Calculated properties

HfPtSi (Pnma), neutral missing Hf atom, Hf-rich regime by DFT-r2SCAN => defect formation enthalpy ΔH$_f$ 3.62 eV
CuMgSi3N5 (Cc) by r2SCAN+rVV10 => magnetic moment per atom 0.00 μB/atom